Simulation summary

1. Ta0.6Si0.4O2.3 deposited on 4H-SiC: r2SCAN with hybrid band edges (remark: a learned potential made the glass) hole tunneling barrier 2.39 eV
2. orthorhombic ZrTe5(021) contact on cubic InSb(110): r2SCAN+rVV10 with HSE06 band edges (remark: this method failed a lab check: a barrier's change between two metals on one substrate) EF − Ev at the interface 0.477 eV
3. Hf3Zn/SiO2 gate stack: r2SCAN with HSE06 band edges (remark: a learned potential made the glass; doubtful) EF − Ev at the interface 5.45 eV
4. Ga3W on amorphous HfSiO4: r2SCAN with HSE06 band edges (remark: a learned potential made the glass; doubtful) EF − Ev at the interface 4.51 eV